Formula  Space group  Case  Theory  Remark  Result
Pd2Al3 intermetallic  P-3m1  ideal stoichiometry  r2SCAN + transition-state theory with r2SCAN vibrations  this method missed its lab check on diffusion in compounds; a lower path may exist  activation energy for net-transport (non-tracer) diffusion of whole formula units in the basal plane at 300 °C 2.81 eV; log10 D of whole formula units (D in cm²/s, net transport, not tracer) at 100 °C, perpendicular to the c axis -37.1; log10 D of whole formula units (D in cm²/s, net transport, not tracer) at 300 °C, perpendicular to the c axis -23.9; log10 D of whole formula units (D in cm²/s, net transport, not tracer) at 400 °C, perpendicular to the c axis -20.2; D0,⟂c(formula unit), net transport, not tracer 6 cm²/s; basal-plane activation volume for net diffusive transport of whole formula units (not tracer diffusion) -0.18 atomic volumes
Al3Li intermetallic  Pm-3m  Al excess of 0.2 at.%  PBEsol + transition-state theory with r2SCAN vibrations  the same calculation in r2SCAN missed its lab check on diffusion in compounds; a lower path may exist  Arrhenius activation energy of the mass-transport diffusion coefficient of complete formula units (not a tracer coefficient) at 300 °C 1.73 eV; common logarithm of the net-transport formula-unit diffusivity (not a tracer diffusivity) in cm²/s at 100 °C -24.0; common logarithm of the net-transport formula-unit diffusivity (not a tracer diffusivity) in cm²/s at 300 °C -15.9; common logarithm of the net-transport formula-unit diffusivity (not a tracer diffusivity) in cm²/s at 400 °C -13.7
Cu2Al3 intermetallic  P-3m1  ideal stoichiometry  PBEsol + transition-state theory with r2SCAN vibrations  the same calculation in r2SCAN missed its lab check on diffusion in compounds; a lower path may exist  activation energy for net-transport (non-tracer) diffusion of whole formula units in the basal plane at 300 °C 1.29 eV; log10 D of whole formula units (D in cm²/s, net transport, not tracer) at 100 °C, perpendicular to the c axis -18.5; log10 D of whole formula units (D in cm²/s, net transport, not tracer) at 300 °C, perpendicular to the c axis -12.5; log10 D of whole formula units (D in cm²/s, net transport, not tracer) at 400 °C, perpendicular to the c axis -10.8
CoSi2 (cobalt disilicide)  Fm-3m  Co excess of 0.2 at.%  r2SCAN + transition-state theory with r2SCAN vibrations  this method missed its lab check on diffusion in compounds; a lower path may exist  Arrhenius activation energy of the mass-transport diffusion coefficient of complete formula units (not a tracer coefficient) at 300 °C 4.02 eV; formula-unit diffusion activation volume for net mass transport, not tracer diffusion 1.21 atomic volumes
TiSi2  Cmcm  0.2 at.% excess Si  r2SCAN + transition-state theory with r2SCAN vibrations  this method missed its lab check on diffusion in compounds; leaves out a mechanism that could be faster; a lower path may exist  Ea(Df.u., ∥ c, 300 °C) for net transport of whole formula units, non-tracer 3.77 eV; log10 of the mass-transport (not tracer) diffusion coefficient of whole formula units in cm²/s at 100 °C along the c axis -50.9; log10 of the mass-transport (not tracer) diffusion coefficient of whole formula units in cm²/s at 300 °C along the c axis -33.2; log10 of the mass-transport (not tracer) diffusion coefficient of whole formula units in cm²/s at 400 °C along the c axis -28.2; frequency factor D0 for net mass transport of complete formula units along [001], not tracer diffusion 1 cm²/s; c-axis activation volume for net diffusive transport of whole formula units (not tracer diffusion) 1.22 atomic volumes
Al3Nb (niobium trialuminide)  I4/mmm  stoichiometric composition, Strukturbericht D0_22  PBEsol + transition-state theory with r2SCAN vibrations  the same calculation in r2SCAN missed its lab check on diffusion in compounds; leaves out a mechanism that could be faster; a lower path may exist  Ea(Df.u., ∥ c, 300 °C) for net transport of whole formula units, non-tracer 4.95 eV; log10 of the mass-transport (not tracer) diffusion coefficient of whole formula units in cm²/s at 100 °C along the c axis -66.0; log10 of the mass-transport (not tracer) diffusion coefficient of whole formula units in cm²/s at 300 °C along the c axis -42.7; log10 of the mass-transport (not tracer) diffusion coefficient of whole formula units in cm²/s at 400 °C along the c axis -36.2
Al3Ta (tantalum trialuminide)  I4/mmm  off-stoichiometric, +0.2 at.% Al, Strukturbericht D0_22  r2SCAN + transition-state theory with r2SCAN vibrations  this method missed its lab check on diffusion in compounds; a lower path may exist  activation energy for net-transport (non-tracer) diffusion of whole formula units in the basal plane at 300 °C 4.53 eV; log10 D of whole formula units (D in cm²/s, net transport, not tracer) at 100 °C, perpendicular to the c axis -61.9; log10 D of whole formula units (D in cm²/s, net transport, not tracer) at 300 °C, perpendicular to the c axis -40.5; log10 D of whole formula units (D in cm²/s, net transport, not tracer) at 400 °C, perpendicular to the c axis -34.6; D0,⟂c(formula unit), net transport, not tracer 0.2 cm²/s; basal-plane activation volume for net diffusive transport of whole formula units (not tracer diffusion) 0.82 atomic volumes
Al2Ti intermetallic  Cmmm  0.2 atomic percent excess aluminum, in the setting with a shorter than b  PBEsol + transition-state theory with r2SCAN vibrations  the same calculation in r2SCAN missed its lab check on diffusion in compounds; a lower path may exist  Ea(Df.u., ∥ c, 300 °C) for net transport of whole formula units, non-tracer 3.39 eV; log10 of the mass-transport (not tracer) diffusion coefficient of whole formula units in cm²/s at 100 °C along the c axis -48.4; log10 of the mass-transport (not tracer) diffusion coefficient of whole formula units in cm²/s at 300 °C along the c axis -32.4; log10 of the mass-transport (not tracer) diffusion coefficient of whole formula units in cm²/s at 400 °C along the c axis -28.0
RhSi (rhodium silicide)  Pnma  Si excess of 0.2 at.%  RPBE + transition-state theory with r2SCAN vibrations  the same calculation in r2SCAN missed its lab check on diffusion in compounds; a lower path may exist  activation energy for net-transport (non-tracer) diffusion of whole formula units along the b axis at 300 °C 2.54 eV; lg(D∥b/(cm²/s)) for net, non-tracer transport of complete formula units, T = 100 °C -38.4; lg(D∥b/(cm²/s)) for net, non-tracer transport of complete formula units, T = 300 °C -26.5; lg(D∥b/(cm²/s)) for net, non-tracer transport of complete formula units, T = 400 °C -23.2
Mo3Al intermetallic  Pm-3n  Al excess of 0.2 at.%  RPBE + transition-state theory with r2SCAN vibrations  the same calculation in r2SCAN missed its lab check on diffusion in compounds; a lower path may exist  Arrhenius activation energy of the mass-transport diffusion coefficient of complete formula units (not a tracer coefficient) at 300 °C 5.09 eV; common logarithm of the net-transport formula-unit diffusivity (not a tracer diffusivity) in cm²/s at 100 °C -70.3; common logarithm of the net-transport formula-unit diffusivity (not a tracer diffusivity) in cm²/s at 300 °C -46.4; common logarithm of the net-transport formula-unit diffusivity (not a tracer diffusivity) in cm²/s at 400 °C -39.7
Al3V (vanadium trialuminide)  I4/mmm  stoichiometric composition, Strukturbericht D0_22  PBEsol + transition-state theory with r2SCAN vibrations  the same calculation in r2SCAN missed its lab check on diffusion in compounds; a lower path may exist  activation energy for net-transport (non-tracer) diffusion of whole formula units in the basal plane at 300 °C 3.88 eV; log10 D of whole formula units (D in cm²/s, net transport, not tracer) at 100 °C, perpendicular to the c axis -51.9; log10 D of whole formula units (D in cm²/s, net transport, not tracer) at 300 °C, perpendicular to the c axis -33.6; log10 D of whole formula units (D in cm²/s, net transport, not tracer) at 400 °C, perpendicular to the c axis -28.6
Ru2Al3 intermetallic  I4/mmm  ideal stoichiometry  r2SCAN + transition-state theory with r2SCAN vibrations  this method missed its lab check on diffusion in compounds; uses lower magnetic states in which it wasn't relaxed; a lower path may exist  activation energy for net-transport (non-tracer) diffusion of whole formula units in the basal plane at 300 °C 4.72 eV; log10 D of whole formula units (D in cm²/s, net transport, not tracer) at 100 °C, perpendicular to the c axis -64.8; log10 D of whole formula units (D in cm²/s, net transport, not tracer) at 300 °C, perpendicular to the c axis -42.6; log10 D of whole formula units (D in cm²/s, net transport, not tracer) at 400 °C, perpendicular to the c axis -36.4; D0,⟂c(formula unit), net transport, not tracer 0.08 cm²/s; basal-plane activation volume for net diffusive transport of whole formula units (not tracer diffusion) 0.91 atomic volumes
CuAl2 (copper dialuminide)  I4/mcm  Cu excess of 0.2 at.%  PBEsol + transition-state theory with r2SCAN vibrations  the same calculation in r2SCAN missed its lab check on diffusion in compounds; a lower path may exist  Ea(Df.u., ∥ c, 300 °C) for net transport of whole formula units, non-tracer 1.67 eV; log10 of the mass-transport (not tracer) diffusion coefficient of whole formula units in cm²/s at 100 °C along the c axis -25.0; log10 of the mass-transport (not tracer) diffusion coefficient of whole formula units in cm²/s at 300 °C along the c axis -17.1; log10 of the mass-transport (not tracer) diffusion coefficient of whole formula units in cm²/s at 400 °C along the c axis -14.9
Al5W intermetallic  P6322  W excess of 0.2 at.%  r2SCAN + transition-state theory with r2SCAN vibrations  this method missed its lab check on diffusion in compounds; a lower path may exist  activation energy for net-transport (non-tracer) diffusion of whole formula units in the basal plane at 300 °C 2.89 eV; log10 D of whole formula units (D in cm²/s, net transport, not tracer) at 100 °C, perpendicular to the c axis -41.9; log10 D of whole formula units (D in cm²/s, net transport, not tracer) at 300 °C, perpendicular to the c axis -28.2; log10 D of whole formula units (D in cm²/s, net transport, not tracer) at 400 °C, perpendicular to the c axis -24.4; D0,⟂c(formula unit), net transport, not tracer 0.002 cm²/s; basal-plane activation volume for net diffusive transport of whole formula units (not tracer diffusion) 0.91 atomic volumes
ZrAl intermetallic  Cmcm  Zr excess of 0.2 at.%  RPBE + transition-state theory with r2SCAN vibrations  the same calculation in r2SCAN missed its lab check on diffusion in compounds; a lower path may exist  activation energy for net-transport (non-tracer) diffusion of whole formula units along the b axis at 300 °C 3.96 eV; lg(D∥b/(cm²/s)) for net, non-tracer transport of complete formula units, T = 100 °C -55.2; lg(D∥b/(cm²/s)) for net, non-tracer transport of complete formula units, T = 300 °C -36.5; lg(D∥b/(cm²/s)) for net, non-tracer transport of complete formula units, T = 400 °C -31.3
RuSi (ruthenium monosilicide)  Pm-3m  Si excess of 0.2 at.%  RPBE + transition-state theory with r2SCAN vibrations  the same calculation in r2SCAN missed its lab check on diffusion in compounds; a lower path may exist  Arrhenius activation energy of the mass-transport diffusion coefficient of complete formula units (not a tracer coefficient) at 300 °C 3.70 eV; common logarithm of the net-transport formula-unit diffusivity (not a tracer diffusivity) in cm²/s at 100 °C -48.7; common logarithm of the net-transport formula-unit diffusivity (not a tracer diffusivity) in cm²/s at 300 °C -31.3; common logarithm of the net-transport formula-unit diffusivity (not a tracer diffusivity) in cm²/s at 400 °C -26.4
NiSi (nickel monosilicide)  Pnma  ideal stoichiometry  PBEsol + transition-state theory with r2SCAN vibrations  the same calculation in r2SCAN missed its lab check on diffusion in compounds; a lower path may exist  Ea of the formula-unit net-transport diffusivity (not tracer) at 300 °C, ∥ a 3.34 eV; lg(D∥a/(cm²/s)) for net, non-tracer transport of complete formula units, T = 100 °C -45.5; lg(D∥a/(cm²/s)) for net, non-tracer transport of complete formula units, T = 300 °C -29.7; lg(D∥a/(cm²/s)) for net, non-tracer transport of complete formula units, T = 400 °C -25.3
ruthenium silicide (Ru2Si)  Pnma  Si excess of 0.2 at.%  PBEsol + transition-state theory with r2SCAN vibrations  the same calculation in r2SCAN missed its lab check on diffusion in compounds; a lower path may exist  Ea of the formula-unit net-transport diffusivity (not tracer) at 300 °C, ∥ a 3.29 eV; lg(D∥a/(cm²/s)) for net, non-tracer transport of complete formula units, T = 100 °C -46.4; lg(D∥a/(cm²/s)) for net, non-tracer transport of complete formula units, T = 300 °C -31.0; lg(D∥a/(cm²/s)) for net, non-tracer transport of complete formula units, T = 400 °C -26.7
W5Si3 (pentatungsten trisilicide)  I4/mcm  ideal stoichiometry  RPBE + transition-state theory with r2SCAN vibrations  the same calculation in r2SCAN missed its lab check on diffusion in compounds; leaves out a mechanism that could be faster; a lower path may exist  activation energy for net-transport (non-tracer) diffusion of whole formula units in the basal plane at 300 °C 6.03 eV; log10 D of whole formula units (D in cm²/s, net transport, not tracer) at 100 °C, perpendicular to the c axis -78.0; log10 D of whole formula units (D in cm²/s, net transport, not tracer) at 300 °C, perpendicular to the c axis -49.8; log10 D of whole formula units (D in cm²/s, net transport, not tracer) at 400 °C, perpendicular to the c axis -42.0
TiSi (titanium monosilicide)  Pnma  Si excess of 0.2 at.%  PBEsol + transition-state theory with r2SCAN vibrations  the same calculation in r2SCAN missed its lab check on diffusion in compounds; leaves out a mechanism that could be faster; a lower path may exist  Ea(Df.u., ∥ c, 300 °C) for net transport of whole formula units, non-tracer 4.10 eV; log10 of the mass-transport (not tracer) diffusion coefficient of whole formula units in cm²/s at 100 °C along the c axis -56.9; log10 of the mass-transport (not tracer) diffusion coefficient of whole formula units in cm²/s at 300 °C along the c axis -37.6; log10 of the mass-transport (not tracer) diffusion coefficient of whole formula units in cm²/s at 400 °C along the c axis -32.2
Ni5Al3  Cmmm  0.2 at.% excess Al, with the a axis shorter than b  PBEsol + transition-state theory with r2SCAN vibrations  the same calculation in r2SCAN missed its lab check on diffusion in compounds; a lower path may exist  activation energy for net-transport (non-tracer) diffusion of whole formula units along the b axis at 300 °C 3.04 eV; lg(D∥b/(cm²/s)) for net, non-tracer transport of complete formula units, T = 100 °C -43.7; lg(D∥b/(cm²/s)) for net, non-tracer transport of complete formula units, T = 300 °C -29.4; lg(D∥b/(cm²/s)) for net, non-tracer transport of complete formula units, T = 400 °C -25.4
Mo5Si3 (pentamolybdenum trisilicide)  I4/mcm  Si excess of 0.2 at.%  PBEsol + transition-state theory with r2SCAN vibrations  the same calculation in r2SCAN missed its lab check on diffusion in compounds; a lower path may exist  Ea(Df.u., ∥ c, 300 °C) for net transport of whole formula units, non-tracer 3.46 eV; log10 of the mass-transport (not tracer) diffusion coefficient of whole formula units in cm²/s at 100 °C along the c axis -45.2; log10 of the mass-transport (not tracer) diffusion coefficient of whole formula units in cm²/s at 300 °C along the c axis -29.0; log10 of the mass-transport (not tracer) diffusion coefficient of whole formula units in cm²/s at 400 °C along the c axis -24.4
HfSi (hafnium monosilicide)  Pnma  Hf excess of 0.2 at.%  PBEsol + transition-state theory with r2SCAN vibrations  the same calculation in r2SCAN missed its lab check on diffusion in compounds; a lower path may exist  Ea(Df.u., ∥ c, 300 °C) for net transport of whole formula units, non-tracer 3.84 eV; log10 of the mass-transport (not tracer) diffusion coefficient of whole formula units in cm²/s at 100 °C along the c axis -54.2; log10 of the mass-transport (not tracer) diffusion coefficient of whole formula units in cm²/s at 300 °C along the c axis -36.1; log10 of the mass-transport (not tracer) diffusion coefficient of whole formula units in cm²/s at 400 °C along the c axis -31.1
Hf2Si (dihafnium silicide)  I4/mcm  Hf excess of 0.2 at.%  PBEsol + transition-state theory with r2SCAN vibrations  the same calculation in r2SCAN missed its lab check on diffusion in compounds; a lower path may exist  Ea(Df.u., ∥ c, 300 °C) for net transport of whole formula units, non-tracer 2.43 eV; log10 of the mass-transport (not tracer) diffusion coefficient of whole formula units in cm²/s at 100 °C along the c axis -36.2; log10 of the mass-transport (not tracer) diffusion coefficient of whole formula units in cm²/s at 300 °C along the c axis -24.7; log10 of the mass-transport (not tracer) diffusion coefficient of whole formula units in cm²/s at 400 °C along the c axis -21.5
Pt2Al3  P-3m1  stoichiometric crystal  PBEsol + transition-state theory with r2SCAN vibrations  the same calculation in r2SCAN missed its lab check on diffusion in compounds; a lower path may exist  activation energy for net-transport (non-tracer) diffusion of whole formula units in the basal plane at 300 °C 3.40 eV; log10 D of whole formula units (D in cm²/s, net transport, not tracer) at 100 °C, perpendicular to the c axis -46.2; log10 D of whole formula units (D in cm²/s, net transport, not tracer) at 300 °C, perpendicular to the c axis -30.1; log10 D of whole formula units (D in cm²/s, net transport, not tracer) at 400 °C, perpendicular to the c axis -25.7
IrSi (iridium monosilicide)  Pnma  Si excess of 0.2 at.%  r2SCAN + transition-state theory with r2SCAN vibrations  this method missed its lab check on diffusion in compounds; the perfect crystal would probably distort at 0 K; a lower path may exist; the crystal distorts easily, so it may depend on the cell; may not be converged with the cell's size  activation energy for net-transport (non-tracer) diffusion of whole formula units along the b axis at 300 °C 2.53 eV; lg(D∥b/(cm²/s)) for net, non-tracer transport of complete formula units, T = 100 °C -40.5; lg(D∥b/(cm²/s)) for net, non-tracer transport of complete formula units, T = 300 °C -28.5; lg(D∥b/(cm²/s)) for net, non-tracer transport of complete formula units, T = 400 °C -25.2; pre-exponential factor of the net-transport (non-tracer) diffusion coefficient of whole formula units along the b axis 5e-07 cm²/s; ΔV* of the net-transport diffusivity of whole formula units (not tracer), along b 1.10 atomic volumes
ScAl intermetallic  Pm-3m  ideal stoichiometry  PBEsol + transition-state theory with r2SCAN vibrations  the same calculation in r2SCAN missed its lab check on diffusion in compounds; a lower path may exist  Arrhenius activation energy of the mass-transport diffusion coefficient of complete formula units (not a tracer coefficient) at 300 °C 3.08 eV; common logarithm of the net-transport formula-unit diffusivity (not a tracer diffusivity) in cm²/s at 100 °C -40.4; common logarithm of the net-transport formula-unit diffusivity (not a tracer diffusivity) in cm²/s at 300 °C -25.9; common logarithm of the net-transport formula-unit diffusivity (not a tracer diffusivity) in cm²/s at 400 °C -21.9
Pt2Si (diplatinum silicide)  I4/mmm  Pt excess of 0.2 at.%  RPBE + transition-state theory with r2SCAN vibrations  the same calculation in r2SCAN missed its lab check on diffusion in compounds; a lower path may exist  Ea(Df.u., ∥ c, 300 °C) for net transport of whole formula units, non-tracer 2.82 eV; log10 of the mass-transport (not tracer) diffusion coefficient of whole formula units in cm²/s at 100 °C along the c axis -39.2; log10 of the mass-transport (not tracer) diffusion coefficient of whole formula units in cm²/s at 300 °C along the c axis -26.0; log10 of the mass-transport (not tracer) diffusion coefficient of whole formula units in cm²/s at 400 °C along the c axis -22.3
Al5Mo intermetallic  R-3c  Mo excess of 0.2 at.%  RPBE + transition-state theory with r2SCAN vibrations  the same calculation in r2SCAN missed its lab check on diffusion in compounds; a lower path may exist  activation energy for net-transport (non-tracer) diffusion of whole formula units in the basal plane at 300 °C 1.92 eV; log10 D of whole formula units (D in cm²/s, net transport, not tracer) at 100 °C, perpendicular to the c axis -29.1; log10 D of whole formula units (D in cm²/s, net transport, not tracer) at 300 °C, perpendicular to the c axis -20.0; log10 D of whole formula units (D in cm²/s, net transport, not tracer) at 400 °C, perpendicular to the c axis -17.5
Zr4Al3  P6/mmm  0.2 at.% excess Al  r2SCAN + transition-state theory with r2SCAN vibrations  this method missed its lab check on diffusion in compounds; leaves out a mechanism that could be faster; a lower path may exist  activation energy for net-transport (non-tracer) diffusion of whole formula units in the basal plane at 300 °C 4.59 eV; log10 D of whole formula units (D in cm²/s, net transport, not tracer) at 100 °C, perpendicular to the c axis -63.7; log10 D of whole formula units (D in cm²/s, net transport, not tracer) at 300 °C, perpendicular to the c axis -42.1; log10 D of whole formula units (D in cm²/s, net transport, not tracer) at 400 °C, perpendicular to the c axis -36.1; D0,⟂c(formula unit), net transport, not tracer 0.02 cm²/s; basal-plane activation volume for net diffusive transport of whole formula units (not tracer diffusion) 1.00 atomic volumes
CaSi (calcium monosilicide)  Cmcm  Si excess of 0.2 at.%  PBEsol + transition-state theory with r2SCAN vibrations  the same calculation in r2SCAN missed its lab check on diffusion in compounds; a lower path may exist  Ea(Df.u., ∥ c, 300 °C) for net transport of whole formula units, non-tracer 1.30 eV; log10 of the mass-transport (not tracer) diffusion coefficient of whole formula units in cm²/s at 100 °C along the c axis -23.0; log10 of the mass-transport (not tracer) diffusion coefficient of whole formula units in cm²/s at 300 °C along the c axis -16.0; log10 of the mass-transport (not tracer) diffusion coefficient of whole formula units in cm²/s at 400 °C along the c axis -14.3
Ti5Si3 (pentatitanium trisilicide)  P63/mcm  ideal stoichiometry  r2SCAN + transition-state theory with r2SCAN vibrations  this method missed its lab check on diffusion in compounds; a lower path may exist; uses lower magnetic states in which it wasn't relaxed  activation energy for net-transport (non-tracer) diffusion of whole formula units in the basal plane at 300 °C 6.21 eV; log10 D of whole formula units (D in cm²/s, net transport, not tracer) at 100 °C, perpendicular to the c axis -81.1; log10 D of whole formula units (D in cm²/s, net transport, not tracer) at 300 °C, perpendicular to the c axis -51.9; log10 D of whole formula units (D in cm²/s, net transport, not tracer) at 400 °C, perpendicular to the c axis -43.8; D0,⟂c(formula unit), net transport, not tracer 500 cm²/s; basal-plane activation volume for net diffusive transport of whole formula units (not tracer diffusion) 0.38 atomic volumes